tetragonal BaMgSiSn₂ (I4̄m2) by hybrid DFT (HSE06) => elastic constant C33 57.06 GPa, elastic constant C44 9.80 GPa, Poisson's ratio (Voigt–Reuss–Hill average) 0.369, polycrystalline longitudinal sound velocity 3.418 km/s, polycrystalline shear wave velocity 1.558 km/s, Debye temperature from elastic constants 170.9 K
trigonal Pb₃S₂Te (P3̄m1) by AM05 => average volume per atom 28.4 A^3/atom
ZrHfRu2 (Fm-3m), on the lattice of ZrNbRu2 by DFT-PBEsol => resistivity ρ at 300 K 6.0 uOhm cm
MgIn2O4 (Cmcm) by MACE-MPA-0 (machine-learned potential) => average volume per atom 12.0 A^3/atom